Calculated properties

Q: What does AM05 give for K2AlGaSe4 (C2)?
A: The hole effective mass (harmonic mean over directions) is 1.308 m0 and the enthalpy of mixing ΔH_mix from the C2/c end members KGaSe2 and KAlSe2 is 2.116 meV per atom.